First-principles data

Formula	Symmetry	System	Method	Remark	Result
Lu2CCl2	R-3m	sheet, 1 layer	DFT (r2SCAN)	-	orientationally averaged effective hole mass (harmonic average) 0.776 m0
monoclinic Cd1 Mg3 Se3 Te3 Zn2	#8	-	DFT (PBEsol)	-	average bond length from Cd to its 4 closest atoms 2.745 Å; average bond length from Zn to its 4 closest atoms 2.573 Å
Y3Ni2Si2	Immm	-	MACE-MPA-0 (machine-learned potential)	-	volume 20.0 Å³/atom
Hf4RhCu	P4/mmm	Fe substituting for Cu, 1 in 4	hybrid DFT (HSE06)	-	electronic density of states near the Fermi level (within about 0.4 eV) 0.520 states/eV per atom
tetragonal Cu4 Pd1 Pt5	#123	(110) surface, 5.8 Å thick film	hybrid DFT (HSE06)	-	calculated bandgap energy 0.00 eV
orthorhombic Al6 Co5 Ir1	#65	-	DFT (PBEsol)	-	heat of formation -0.66 eV/atom
Ir1 Mg1 Zn1	-	(110) film, ≈9-Å-thick layer	r²SCAN-L	-	electronic density of states near the Fermi level (within about 0.2 eV) 0.573 states/eV per atom
tetragonal ordered Hf0.5Ti1.5Cu	#99	(110) surface, 6.3 Å thick film	vdW-DF3-opt1	-	electronic density of states near the Fermi level (within about 0.2 eV) 1.596 states/eV per atom
monoclinic Al1 H1 O5 S1	#15	neutral hydrogen interstitial (H_i), cell size N_atoms = 32	hybrid DFT (HSE06)	doubtful: the cell's symmetry or starting geometry may have kept it from a lower structure	calculated widest gap in the density of states around E_F 7.242 eV; calculated energy separation between the highest filled and lowest empty states 0.000 eV
rhombohedral Ag3 Se3 Sr1	#148	neutral interstitial boron (B_i), 28-atom supercell, elemental reference states	DFT (PBEsol)	-	ΔE_f 0.16 eV
rhombohedral Co1 Sr1 Y3	#166	nickel-for-cobalt substitution (Ni_Co), on 1 of 7 sublattice sites	DFT (PBEsol)	-	electronic density of states near the Fermi level (within about 0.4 eV) 1.273 states/eV per atom
Ga5P2AsSb2	C2	Ge substituting for P (site 1 of 2), 1 in 6	DFT (PBEsol)	-	calculated energy separation between the highest filled and lowest empty states 0.000 eV
Co2 Ni1 Ru2 Si10	-	(110) film, thickness ≈ 9 Å, indices referred to the ordered cell, W substituted for the outermost Co	DFT (r2SCAN)	-	work function Φ 4.19 eV
orthorhombic O1 Si1 Ti3	#63	-	DFT (PBEsol)	-	volume 12.7 Å³/atom
Ba2Sr3InGa5	P-6m2	neutral Ga vacancy (3-fold site), 33-atom cell, from the pure elements	PET-OMat-S (machine-learned potential)	-	ΔE_f 1.46 eV
orthorhombic mercuric selenide	#59	(001) surface, 12.8 Å thick film	GAM	doubtful: it includes the strain energy of another functional's geometry	surface formation energy 0.29 J/m^2